## solid Cu(C7H11N2)(C6H12) (C7H11N2 has SMILES CC([NH-])=CC1=NCCC1, C6H12 has SMILES C=CC(C)(C)C), molecular crystal, space group P212121, 4 formula units per primitive cell
rev-vdW-DF2 results
lowest optical phonon wavenumber at Γ: 26 cm-1